amorphous InGaO_x (In/Ga = 3/1), O atom (bonded to 3 In and 1 Ga; to 3 In without the defect; 3.04 Å from the defect) at an O vacancy holding one H (charge -1; as H on metal; the missing O was bonded to 3 In and 1 Ga; nearest metals In at 2.1 Å, Ga at 2.2 Å, In at 2.5 Å, In at 2.7 Å and In at 3.7 Å) | r2SCAN (remark: such values missed their lab check; a learned potential made the glass; it may ionize in a larger cell; metals trap two of the electrons, and in HSE06 such forms are almost never as stable as charge +1) | C_Q(¹⁷O): -2.88 MHz | asymmetry parameter of the nuclear quadrupole interaction: 0.48
amorphous InZnO_x (In/Zn = 1/5), O atom (bonded to 2 In and 1 Zn; to 1 In and 3 Zn without the defect; 2.18 Å from the defect) at an O vacancy (charge +2; the missing O was bonded to 3 In; nearest metals In at 2.1 Å, In at 2.3 Å, In at 2.9 Å, Zn at 2.9 Å and Zn at 3.1 Å) | HSE06 on r²SCAN geometries (remark: such values missed their lab check; a learned potential made the glass; includes a lasting rearrangement of the glass) | C_Q(¹⁷O): 5.48 MHz
amorphous InGaZnO$_{4}$ quenched at 270 K/ps, O atom (neighbours Zn at 1.98 Å (which has 5 O), In at 2.05 Å (4 O), In at 2.13 Å (5 O); 2.74 Å from the defect) at interstitial H (charge -1; as H on metal; nearest metals Zn at 1.7 Å, In at 1.9 Å, Ga at 2.9 Å, In at 3.1 Å and Ga at 3.5 Å) | HSE06 on r²SCAN geometries (remark: such values missed their lab check; a learned potential made the glass; usually not the lowest form at this charge; includes a lasting rearrangement of the glass) | C_Q(¹⁷O): 6.02 MHz | asymmetry parameter of the nuclear quadrupole interaction: 0.67
amorphous InGaO_x (In/Ga = 2/1), O atom (bonded to 2 In and 1 Ga; 3.73 Å from the defect) at interstitial H (charge -1; as a hydroxyl; nearest metals Ga at 2.4 Å, In at 2.4 Å, Ga at 2.4 Å, In at 2.7 Å and Ga at 2.7 Å) | r2SCAN (remark: such values missed their lab check; a learned potential made the glass; the structure isn't a minimum in HSE06; metals trap two of the electrons, and in HSE06 such forms are almost never as stable as charge +1) | C_Q(¹⁷O): 5.75 MHz | asymmetry parameter of the nuclear quadrupole interaction: 0.58
amorphous In-Ga-Zn-O (In:Ga:Zn = 1:1:4), O atom (bonded to 2 In, 1 Ga and 1 Zn; 3.74 Å from the defect) at interstitial H (charge -1; as a hydroxyl; nearest metals Ga at 2.5 Å, Zn at 2.6 Å, Zn at 2.6 Å, In at 2.6 Å and Zn at 2.7 Å) | r2SCAN (remark: such values missed their lab check; a learned potential made the glass; it may ionize in a larger cell; metals trap two of the electrons, and in HSE06 such forms are almost never as stable as charge +1) | C_Q(¹⁷O): 1.96 MHz | asymmetry parameter of the nuclear quadrupole interaction: 0.18
amorphous InZnO_x (In/Zn = 1/2), O atom (bonded to 1 In and 3 Zn; 3.93 Å from the defect) at an O vacancy (charge 0; the missing O was bonded to 2 In and 3 Zn; nearest metals Zn at 2.0 Å, In at 2.0 Å, Zn at 2.1 Å, In at 2.2 Å and Zn at 2.5 Å) | HSE06 on r²SCAN geometries (remark: such values missed their lab check; a learned potential made the glass; it may ionize in a larger cell) | C_Q(¹⁷O): 2.28 MHz
amorphous InGaO_x (In/Ga = 1/5), O atom (bonded to 3 Ga; 2.86 Å from the defect) at an O vacancy holding two H (charge +2; as one H on metal and a hydroxyl; the missing O was bonded to 3 Ga; nearest metals Ga at 2.0 Å, Ga at 2.2 Å, Ga at 2.6 Å, Ga at 3.2 Å and Ga at 3.4 Å) | HSE06 on r²SCAN geometries (remark: such values missed their lab check; a learned potential made the glass) | C_Q(¹⁷O): 4.34 MHz
amorphous In-Ga-Zn-O (In:Ga:Zn = 1:3:2), O atom (bonded to 1 In and 3 Zn; 3.73 Å from the defect) at an O vacancy (charge +2; the missing O was bonded to 3 Ga; nearest metals Ga at 1.9 Å, Ga at 1.9 Å, Ga at 2.4 Å, Zn at 2.7 Å and Zn at 3.1 Å) | r2SCAN (remark: such values missed their lab check; a learned potential made the glass) | C_Q(¹⁷O): 2.24 MHz | asymmetry parameter of the nuclear quadrupole interaction: 0.50
amorphous In-Ga-Zn-O (In:Ga:Zn = 2:2:1), O atom (bonded to 2 In and 1 Ga; 3.16 Å from the defect) at interstitial H (charge -1; as a hydroxyl; nearest metals Ga at 2.5 Å, In at 2.7 Å, Ga at 3.2 Å, In at 3.2 Å and Ga at 3.5 Å) | HSE06 on r²SCAN geometries (remark: such values missed their lab check; a learned potential made the glass; it may ionize in a larger cell; metals trap two of the electrons, and in HSE06 such forms are almost never as stable as charge +1; includes a lasting rearrangement of the glass) | C_Q(¹⁷O): 5.30 MHz
amorphous In-Ga-Zn oxide (In:Ga:Zn = 3:2:1), O atom (bonded to 3 In and 1 Ga at 1.91 to 2.35 Å), defect-free, quenched sample 2 | r²SCAN with semicore states (remark: such values missed their lab check; a learned potential made the glass) | C_Q(¹⁷O): 1.63 MHz
amorphous In-Ga-Zn oxide (In:Ga:Zn = 3:1:2), O atom (bonded to 1 In, 1 Ga and 1 Zn; 3.29 Å from the defect) at an O vacancy (charge 0; the missing O was bonded to 3 In; nearest metals In at 1.3 Å, In at 1.9 Å, In at 2.6 Å, In at 3.6 Å and Zn at 3.8 Å) | r2SCAN (remark: such values missed their lab check; a learned potential made the glass; the sign means little, as η is near 1) | C_Q(¹⁷O): -3.20 MHz | asymmetry parameter of the nuclear quadrupole interaction: 0.91
amorphous In-Ga-Zn oxide (In:Ga:Zn = 4:2:3), O atom (bonded to 2 In, 1 Ga and 1 Zn; 2.26 Å from the defect) at an O vacancy holding one H (charge +1; as H on metal; the missing O was bonded to 2 In and 2 Ga; nearest metals Ga at 1.8 Å, Ga at 2.1 Å, In at 2.5 Å, In at 2.5 Å and Zn at 3.2 Å) | HSE06 on r²SCAN geometries (remark: such values missed their lab check; a learned potential made the glass) | C_Q(¹⁷O): 2.86 MHz
amorphous InZnO_x (In/Zn = 5/1), O atom (bonded to 3 In; to 3 In and 1 Zn without the defect; 3.63 Å from the defect) at an O vacancy holding one H (charge +1; as H on metal; the missing O was bonded to 4 In; nearest metals In at 2.0 Å, In at 2.2 Å, In at 2.8 Å, In at 3.0 Å and In at 3.6 Å) | LAK on r²SCAN geometries (remark: such values missed their lab check; a learned potential made the glass) | C_Q(¹⁷O): 3.50 MHz
amorphous In-Ga-Zn-O (In:Ga:Zn = 5:1:6), O atom (bonded to 3 In and 1 Zn; 2.44 Å from the defect) at an O vacancy holding two H (charge 0; as two H on metals; the missing O was bonded to 1 In and 3 Zn; nearest metals Zn at 1.9 Å, Zn at 1.9 Å, In at 2.1 Å, Zn at 2.2 Å and In at 3.6 Å) | LAK on r²SCAN geometries (remark: such values missed their lab check; a learned potential made the glass) | C_Q(¹⁷O): 2.86 MHz
amorphous In-Ga-Zn-O (In:Ga:Zn = 3:1:1), O atom (bonded to 4 In; 3.86 Å from the defect) at an O vacancy (charge +2; the missing O was bonded to 3 In; nearest metals In at 2.2 Å, In at 2.2 Å, In at 2.7 Å, In at 3.4 Å and In at 3.6 Å) | HSE06 on r²SCAN geometries (remark: such values missed their lab check; a learned potential made the glass; includes a lasting rearrangement of the glass) | C_Q(¹⁷O): 1.77 MHz
amorphous InZnO_x (In/Zn = 1/3), O atom (bonded to 5 Zn; to 4 Zn without the defect; 3.75 Å from the defect) at interstitial H (charge -1; as a hydroxyl; nearest metals Zn at 2.2 Å, Zn at 2.4 Å, Zn at 2.4 Å, Zn at 2.4 Å and Zn at 2.4 Å) | HSE06 on r²SCAN geometries (remark: such values missed their lab check; a learned potential made the glass; it may ionize in a larger cell; metals trap two of the electrons, and in HSE06 such forms are almost never as stable as charge +1) | C_Q(¹⁷O): 2.67 MHz
In$_{2}$O$_{3}$ in the amorphous state, O atom (bonded to 3 In; to 4 In without the defect; 1.74 Å from the defect) at interstitial H (charge -1; as a hydroxyl; nearest metals In at 2.6 Å, In at 2.7 Å, In at 2.8 Å, In at 2.8 Å and In at 3.1 Å) | HSE06 on r²SCAN geometries (remark: such values missed their lab check; a learned potential made the glass; it may ionize in a larger cell; metals trap two of the electrons, and in HSE06 such forms are almost never as stable as charge +1; includes a lasting rearrangement of the glass) | C_Q(¹⁷O): 4.61 MHz
amorphous In-Ga oxide (In:Ga = 1:2), O atom (bonded to 1 In and 2 Ga; 3.17 Å from the defect) at an O vacancy (charge 0; the missing O was bonded to 1 In and 2 Ga; nearest metals Ga at 1.6 Å, Ga at 1.7 Å, In at 2.2 Å, In at 3.3 Å and Ga at 3.5 Å) | HSE06 on r²SCAN geometries (remark: such values missed their lab check; a learned potential made the glass) | C_Q(¹⁷O): 6.18 MHz
amorphous In-Ga-Zn oxide (In:Ga:Zn = 5:1:3), O atom (bonded to 3 In and 1 Ga; 3.25 Å from the defect) at interstitial H (charge -1; as a hydroxyl; nearest metals Ga at 2.4 Å, Ga at 2.5 Å, In at 2.6 Å, Zn at 3.0 Å and In at 3.1 Å) | LAK on r²SCAN geometries (remark: such values missed their lab check; a learned potential made the glass; it may ionize in a larger cell; metals trap two of the electrons, and in HSE06 such forms are almost never as stable as charge +1; includes a lasting rearrangement of the glass) | C_Q(¹⁷O): 2.49 MHz
amorphous InGaO_x (In/Ga = 1/1), O atom (bonded to 2 In and 1 Ga; 3.12 Å from the defect) at interstitial H (charge -1; as H on metal; nearest metals Ga at 1.6 Å, Ga at 2.5 Å, Ga at 2.5 Å, In at 2.9 Å and Ga at 3.2 Å) | r2SCAN (remark: such values missed their lab check; a learned potential made the glass; usually not the lowest form at this charge) | C_Q(¹⁷O): 5.64 MHz | asymmetry parameter of the nuclear quadrupole interaction: 0.39
amorphous In-Ga-Zn oxide (In:Ga:Zn = 1:2:1), O atom (bonded to 2 In and 1 Ga; 2.40 Å from the defect) at an O vacancy (charge 0; the missing O was bonded to 1 In and 2 Ga; nearest metals In at 1.6 Å, Ga at 1.7 Å, Ga at 2.9 Å, In at 3.1 Å and Zn at 3.4 Å) | LAK on r²SCAN geometries (remark: such values missed their lab check; a learned potential made the glass; includes a lasting rearrangement of the glass) | C_Q(¹⁷O): -3.73 MHz
amorphous InZnO_x (In/Zn = 1/1), O atom (bonded to 2 In and 1 Zn; 2.53 Å from the defect) at an O vacancy holding two H (charge 0; as two H on metals; the missing O was bonded to 3 In and 1 Zn; nearest metals Zn at 1.9 Å, In at 2.1 Å, In at 2.2 Å, In at 2.7 Å and Zn at 3.2 Å) | LAK on r²SCAN geometries (remark: such values missed their lab check; a learned potential made the glass; the sign means little, as η is near 1) | C_Q(¹⁷O): 3.08 MHz
amorphous In-Ga-Zn-O (In:Ga:Zn = 1:3:6), O atom (bonded to 1 Ga and 3 Zn; 3.18 Å from the defect) at an O vacancy holding one H (charge -1; as H on metal; the missing O was bonded to 1 Ga and 3 Zn; nearest metals Ga at 1.7 Å, Zn at 2.0 Å, Zn at 2.7 Å, Zn at 3.1 Å and Zn at 3.2 Å) | r2SCAN (remark: such values missed their lab check; a learned potential made the glass; it may ionize in a larger cell; metals trap two of the electrons, and in HSE06 such forms are almost never as stable as charge +1) | C_Q(¹⁷O): -2.52 MHz | asymmetry parameter of the nuclear quadrupole interaction: 0.25
amorphous In-Ga-Zn-O (In:Ga:Zn = 4:1:1), O atom (bonded to 2 In and 1 Ga; 2.68 Å from the defect) at interstitial H (charge -1; as H on metal; nearest metals In at 1.9 Å, In at 2.0 Å, Ga at 2.8 Å, In at 3.0 Å and In at 3.1 Å) | LAK on r²SCAN geometries (remark: such values missed their lab check; a learned potential made the glass; usually not the lowest form at this charge) | C_Q(¹⁷O): 4.64 MHz